trigonal AlGa₃AsSb₃ (space group P3m1), (0001) plane strained biaxially by -1%; PET-OMat-S (machine-learned potential); strain energy E_s 2.109 meV/atom; direction-averaged in-plane stress σ_ip (positive for tension) -1.188 GPa
orthorhombic W₆CoPtNi₄ (space group Amm2), (100) plane strained biaxially by -3%; SevenNet-0 (machine-learned potential); strain energy E_s 30.36 meV/atom; direction-averaged in-plane stress σ_ip (positive for tension) -11.76 GPa
monoclinic Ge₆Se₅Te (space group C2/m), ε = +3% along [100], all other strain components zero; DFT (PBEsol); strain energy E_s 6.066 meV/atom; longitudinal stress in uniaxial tension (+) or compression (−) 3.057 GPa
rhombohedral CoAgCu₃ (space group R3m), (0001) plane strained biaxially by -1%; MACE-MPA-0 (machine-learned potential); strain energy E_s 2.297 meV/atom; direction-averaged in-plane stress σ_ip (positive for tension) -2.869 GPa
hexagonal AuCoO₂ (space group P6₃/mmc), -0.75% uniaxial deformation along [0001]; r2SCAN meta-GGA; strain energy E_s 0.728 meV/atom; longitudinal stress in uniaxial tension (+) or compression (−) -2.838 GPa
triclinic Ag₂SnSiTe₄ (space group P1), +3% uniaxial deformation along [010]; DFT (PBEsol); strain energy E_s 1.376 meV/atom; longitudinal stress in uniaxial tension (+) or compression (−) 0.457 GPa
La2Cu2O5 (space group Pbam), -2.4% biaxial strain in the (001) plane; HSE06 hybrid DFT (remark: doubtful); strain energy E_s 11.90 meV/atom
orthorhombic POI₃ (space group Pmn2₁), +1.5% uniaxial deformation along [001]; PET-MAD-S 1.6+D3(BJ) (machine-learned potential); strain energy E_s 0.188 meV/atom; longitudinal stress in uniaxial tension (+) or compression (−) 0.103 GPa
Bi-IV (space group Cmce), +1.5% uniaxial strain along [001]; HSE06 hybrid DFT (remark: doubtful); strain energy E_s 1.771 meV/atom
HfTiGe2O8 (space group Imm2), +1.5% biaxial strain in the (001) plane, other dimensions held; BEEF-vdW; strain energy E_s 5.305 meV/atom; direction-averaged in-plane stress σ_ip (positive for tension) 5.475 GPa
orthorhombic SrYMg₄Pt₂ (space group Amm2), +1% uniaxial deformation along [100]; MACE-MPA-0 (machine-learned potential); strain energy E_s 0.345 meV/atom; longitudinal stress in uniaxial tension (+) or compression (−) 0.473 GPa
cubic Fe₃Al (space group Fm3̄m), (111) plane strained biaxially by -1%; EAM (force field); strain energy E_s 2.390 meV/atom; direction-averaged in-plane stress σ_ip (positive for tension) -3.095 GPa
hexagonal LaF₃ (space group P6₃/mmc), ε = +2% along [0001], all other strain components zero; MACE-MPA-0 (machine-learned potential); strain energy E_s 3.872 meV/atom; longitudinal stress in uniaxial tension (+) or compression (−) 4.271 GPa
tetragonal NbW₇ (space group P4/mmm), +1.2% uniaxial deformation along [110]; SevenNet-0 (machine-learned potential); strain energy E_s 0.912 meV/atom; longitudinal stress in uniaxial tension (+) or compression (−) 1.475 GPa
cubic Ti₂Ir (space group Fd3̄m), (111)-plane biaxial strain: +2.4%, cell clamped out of plane; PET-OMAD-S (machine-learned potential); strain energy E_s 20.60 meV/atom; direction-averaged in-plane stress σ_ip (positive for tension) 8.152 GPa
MAX-phase Zr₂InN, +0.5% uniaxial deformation along [0001]; CHGNet 0.3.0 (machine-learned potential); strain energy E_s 0.093 meV/atom; longitudinal stress in uniaxial tension (+) or compression (−) 0.322 GPa
triclinic C₄H₂₀Cl₆Ir₂O₆ (space group P1̄), (001) plane strained biaxially by +0.8%; r²SCAN+D3(BJ); strain energy E_s 0.088 meV/atom; direction-averaged in-plane stress σ_ip (positive for tension) 0.180 GPa
hexagonal WTiS₂Se₂ (space group P6̄m2), (0001) plane strained biaxially by +1.2%; r²SCAN+D3(BJ); strain energy E_s 3.828 meV/atom; direction-averaged in-plane stress σ_ip (positive for tension) 2.647 GPa
orthorhombic PbO₂ (space group Pnma), (010)-plane biaxial strain: +1.5%, cell clamped out of plane; r2SCAN meta-GGA (remark: doubtful); strain energy E_s 3.757 meV/atom
CdZn5Se4Te2 (space group P31m), -1.6% biaxial strain in the (0001) plane; PET-MAD-S 1.6+D3(BJ) (machine-learned potential); strain energy E_s 4.501 meV/atom; direction-averaged in-plane stress σ_ip (positive for tension) -1.835 GPa
rhombohedral Ti₇Mo₆ (space group R3̄m), (0001) plane strained biaxially by -0.75%; MACE-MPA-0 (machine-learned potential); strain energy E_s 1.765 meV/atom; direction-averaged in-plane stress σ_ip (positive for tension) -2.245 GPa
tetragonal FePt₂Ni (space group P4/mmm), strained +4.5% in shear between [110] and [001]; MACE-MPA-0 (machine-learned potential); strain energy E_s 9.924 meV/atom; shear stress τ 5.137 GPa
tetragonal HfPdFeGa (space group I4̄m2), strained +1.2% in shear between [001] and [110]; PET-OMat-S (machine-learned potential); strain energy E_s 0.464 meV/atom; shear stress τ 0.764 GPa
triclinic Na₂H₁₆SO₁₂ (space group P1̄), (001)-plane biaxial strain: +2.25%, cell clamped out of plane; rVV10; strain energy E_s 1.801 meV/atom; direction-averaged in-plane stress σ_ip (positive for tension) 1.422 GPa
monoclinic Ba₂Ge₂AsP₃ (space group C2), +0.8% uniaxial deformation along [001]; vdW-DF-C09; strain energy E_s 0.375 meV/atom; longitudinal stress in uniaxial tension (+) or compression (−) 0.580 GPa
orthorhombic SrRuO₃, strained +3.38% in shear between [010] and [100]; DFT (PBEsol); strain energy E_s 2.448 meV/atom; shear stress τ 1.709 GPa
HfZr3Ni2Ge2Si2 (space group Cm), -4.5% biaxial strain in the (010) plane; r2SCAN meta-GGA; strain energy E_s 59.82 meV/atom; direction-averaged in-plane stress σ_ip (positive for tension) -14.25 GPa
In3GaPAs3 (space group P3m1), +0.75% biaxial strain in the (0001) plane; DFT (PBEsol); strain energy E_s 1.115 meV/atom; direction-averaged in-plane stress σ_ip (positive for tension) 0.943 GPa
cubic AgBC₄N₄ (space group P4̄3m), (001) plane strained biaxially by -0.8%; DFT-LDA; strain energy E_s 0.046 meV/atom; direction-averaged in-plane stress σ_ip (positive for tension) -0.055 GPa
rock-salt YN, +1.5% uniaxial deformation along [001]; r2SCAN meta-GGA; strain energy E_s 2.896 meV/atom; longitudinal stress in uniaxial tension (+) or compression (−) 4.114 GPa
Ga2TeS (space group P-3m1), +1.6% uniaxial strain along [1-100], other dimensions held; rev-vdW-DF2; strain energy E_s 1.314 meV/atom; longitudinal stress in uniaxial tension (+) or compression (−) 1.219 GPa
Ti5Co2 (space group C2/c), +2% uniaxial strain along [010], other dimensions held; DFT (PBEsol); strain energy E_s 3.493 meV/atom; longitudinal stress in uniaxial tension (+) or compression (−) 3.703 GPa